Simulation summary

At the PBEsol level, AlCoIrZr in F-43m ((001)-plane biaxial strain: -1.2%) shows a density of states within about 0.2 eV of the Fermi energy of 0.417 states/eV per atom, a Fermi velocity averaged over the Fermi surface of 3.439 10⁵ m/s, a spin polarisation near the Fermi level of 43.61 %, a maximum local spin moment of 0.928 μ_B, a strain energy per atom of 3.467 meV/atom and a mean in-plane stress (negative in compression) of -2.897 GPa.

According to PBEsol, LaPdP in P-6m2 has a density of states within about 0.2 eV of the Fermi energy of 0.311 states/eV per atom, a Fermi velocity averaged over the Fermi surface of 3.475 10⁵ m/s, a VRH shear modulus G of 49.52 GPa, a VRH-averaged elastic modulus E of 129.8 GPa, a c11 of 210.2 GPa and a c12 of 108.7 GPa.

At the HSE06 level, titanium in Im-3m shows a density of states within about 0.2 eV of the Fermi energy of 1.766 states/eV per atom and a Fermi velocity averaged over the Fermi surface of 3.679 10⁵ m/s.

At the PBEsol level, orthorhombic ruthenium diboride ((100)-plane biaxial strain: -0.5%) shows a density of states within about 0.2 eV of the Fermi energy of 0.221 states/eV per atom, a strain energy per atom of 0.961 meV/atom and a mean in-plane stress (negative in compression) of -3.399 GPa.

At the PBEsol level, MoMnFeAl in P4mm (+2.4% biaxial strain in the (100) plane) shows a density of states within about 0.2 eV of the Fermi energy of 0.463 states/eV per atom, a Fermi velocity averaged over the Fermi surface of 2.568 10⁵ m/s, a strain energy per atom of 17.75 meV/atom and a mean in-plane stress (negative in compression) of 9.473 GPa.

According to TM, platinum monogermanide in P4/nmm has a density of states within about 0.2 eV of the Fermi energy of 0.152 states/eV per atom.

According to OFR2, MnFeGa in I4mm has a density of states within about 0.2 eV of the Fermi energy of 0.912 states/eV per atom, a Fermi velocity averaged over the Fermi surface of 1.936 10⁵ m/s, a spin polarisation near the Fermi level of 67.65 % and a maximum local spin moment of 2.591 μ_B.

At the PBEsol level, Ag2Rh3Sb in P-3m1 ((0001)-plane biaxial strain: +1.2%) shows a density of states within about 0.2 eV of the Fermi energy of 0.901 states/eV per atom, a strain energy per atom of 4.984 meV/atom and a mean in-plane stress (negative in compression) of 4.212 GPa.

At the vdW-DF2 level, MoPdZr2 in P4/mmm (in the Ta2MoPd lattice) shows a density of states within about 0.2 eV of the Fermi energy of 0.602 states/eV per atom and a Fermi velocity averaged over the Fermi surface of 3.649 10⁵ m/s.

At the HSE06 level, AlZn3 in C2/m ((010)-plane biaxial strain: -2%) shows a density of states within about 0.2 eV of the Fermi energy of 0.251 states/eV per atom and a Fermi velocity averaged over the Fermi surface of 14.43 10⁵ m/s.

At the PBEsol level, CNNb2Ta2 in P-3m1 shows a density of states within about 0.2 eV of the Fermi energy of 0.374 states/eV per atom, a VRH shear modulus G of 128.3 GPa, a VRH-averaged elastic modulus E of 331.0 GPa, a c11 of 458.9 GPa, a c12 of 156.1 GPa and a c13 of 166.6 GPa.

According to HSE06, MnPt5 in Cmmm has a density of states within about 0.2 eV of the Fermi energy of 0.458 states/eV per atom, a spin polarisation near the Fermi level of 14.33 % and a maximum local spin moment of 4.357 μ_B.